[DFT-PBE] Li2PbO2 (space group C2/c) (remark: without LO-TO splitting): highest phonon wavenumber at q = 0 (without LO–TO splitting) = 744 cm⁻¹
[DFT-PBE] CO4Ti (space group F-43m) (remark: without LO-TO splitting): highest phonon wavenumber at q = 0 (without LO–TO splitting) = 1130 cm⁻¹